Formula & Symmetry & System & observed & Method & Remark & Result \\
\hline
WSeTe & - & freestanding sheet & - & PBEsol & - & ionization energy 4.85 eV \\
YScInN3 & P21/m & S substituting for N (next to 3 In, 1 Sc and 2 Y), 1 in 12 & - & PBE & - & calculated maximum gap around the Fermi energy 0.805 eV; calculated energy of the lowest unoccupied state relative to the highest occupied state 0.000 eV \\
rutile (TiO$_{2}$) & - & (001) facet, thickness t = 4.5 Å & TiO2 (rutile, P42/mnm): mean surface energy = 2.2 J/m² (surface enthalpy) & vdW-DF & doubtful: it includes the strain energy of another functional's geometry & surface energy per unit area 2.04 J/m2 \\
TaHfSe$_{4}$ & C2/m & - & - & PBE+D3(BJ) & - & average interlayer distance d 6.096 Å \\
Fe$_{2}$Si & I4/mmm & (001) facet, thickness t = 4.4 Å & - & WC & - & calculated bandgap 0.00 eV \\
VTaNb$_{4}$C$_{2}$N$_{4}$ & Cm & - & - & r2SCAN & - & mean atomic volume 10.7 Å³ per atom \\
Al$_{2}$CuCo & P4/mmm & - & - & rev-vdW-DF2 & - & density of states within about 0.2 eV of the Fermi energy 0.475 states/eV per atom; average v$_{F}$ 4.475 10⁵ m/s; highest spin moment of any atom 0.000 μ_B \\
In2Ga2AlP4As & Cm & - & - & PBEsol & - & average electron effective mass 0.09 m₀ \\
Al$_{4}$N$_{3}$F$_{3}$ & C2 & (100) facet, thickness t = 8.2 Å & - & HSE06@PBE & - & calculated minimum direct band gap 3.757 eV \\
SnNi$_{2}$LaSi & I4mm & (100) facet, thickness t = 8.5 Å & - & PBEsol & - & density of states within about 0.2 eV of the Fermi energy 0.662 states/eV per atom \\
CoFeAs$_{2}$ & Pmn2$_{1}$ & - & - & PBE & doubtful & density of states within about 0.2 eV of the Fermi energy 0.362 states/eV per atom \\
Ba3Si4 & P42/mnm & neutral Ba interstitial, 28-atom cell & - & PBEsol & - & calculated energy of the lowest unoccupied state relative to the highest occupied state 0.000 eV \\
Ru$_{2}$NbTi & P4/mmm & (110) facet, thickness t = 4.3 Å & - & PBE & doubtful & density of states within about 0.2 eV of the Fermi energy 0.837 states/eV per atom \\
BC$_{2}$N & P222$_{1}$ & (110) facet, thickness t = 5.1 Å & - & MACE-MPA-0 (machine-learned potential) & - & surface energy per unit area 1.41 J/m2 \\
CdCu$_{2}$SiSe$_{4}$ & I$\bar{4}$ & Cu-site Mn (MnCu) (site 2 of 2), 25% Mn doping & - & PBEsol & - & net magnetic moment of the simulation cell (spin only) 4.094 μ_B; highest spin moment of any atom 3.755 μ_B \\
NaH & Fm$\bar{3}$m & (001) facet, thickness t = 21.6 Å & - & PBEsol & - & ionization energy 4.15 eV \\